First-principles data

According to VASP (PBEsol with hybrid band edges), GeO2 grown at 600 °C and anion share 1 with Ga and Bi doping concentrations of 10^16.3 and 10^16 cm⁻³ has a position of the Fermi level at room temperature of 0.642 eV, an acceptor level above the valence band maximum of 0.178 eV, a log₁₀ solid solubility (cm⁻³) of 16.10 and a thermodynamic supersaturation of 0.0739 eV.
At the DFT code (r2SCAN) level, ZnO doped to 10^18.1 cm⁻³ with lithium, grown at 1000 °C in 10^0 bar of hydrogen with the anion chemical potential a fraction 0.9 of the way from the anion-poor to the anion-rich limit, and subsequently annealed at 900 °C (remark: hydrogen from H2 or its compound with the anion, whichever gives it the lower chemical potential) shows a position of the Fermi level at room temperature of 0.172 eV, an acceptor level above the valence band maximum of 0.234 eV, a log₁₀ solid solubility (cm⁻³) of 20.82 and a thermodynamic supersaturation of -1.14 eV.
At the DFT code (r2SCAN) level, GaN doped to 10^15.3 cm⁻³ with magnesium, grown at 1400 °C in 10^0 bar of hydrogen with the anion chemical potential a fraction 1 of the way from the anion-poor to the anion-rich limit, and subsequently annealed at 1050 °C (remark: hydrogen from H2 or its compound with the anion, whichever gives it the lower chemical potential) shows a position of the Fermi level at room temperature of 0.282 eV and an acceptor level above the valence band maximum of 0.218 eV.